DFT results

Within RPBE//rev-vdW-DF2, SiH adsorbed on Si-terminated HfSi(210) (axes b < c < a) (remark: the same calculation in rev-vdW-DF2 missed its lab check) is found to have a formation energy referenced to gas-phase SiH$_{4}$ and H$_{2}$ of 0.16 eV.
one F atom replacing one O atom in amorphous In-Ga-Zn oxide (In:Ga:Zn atomic ratio 3:2:1) (at an O site originally bonded to Ga at 1.86 Å, Ga at 1.95 Å, In at 2.15 Å, Fermi level at the conduction band minimum, against ½F2 and ½O2) was studied in DFT-HSE06 (remark: a learned potential made the glass; not checked against measurements; one site in one model; includes a lasting rearrangement of the glass), where its defect formation energy, q = +1 equals -1.03 eV.
Within DFT-r2SCAN, a-In-Zn-O (In:Zn = 1:1) containing an O_i defect (at a site where it rests at charge 0 as a peroxide ion, with O bonded to Zn at 1.96 Å, In at 2.13 Å, and O bonded to Zn at 1.92 Å, In at 2.35 Å, Fermi level at the conduction band minimum, against ½O2) (remark: a learned potential made the glass; not checked against measurements, and a related check on crystals missed; a single hole may be bound too weakly; one site in one model; a lower form of another sort isn't counted) is found to have a defect formation energy, q = -1 of 0.23 eV.
Within optB88-vdW//rev-vdW-DF2, CH3CCHC adsorbed on Rh(111) (remark: the same calculation in rev-vdW-DF2 missed its lab check) is found to have a formation energy referenced to gas-phase CH$_{4}$ and H$_{2}$ of 3.65 eV.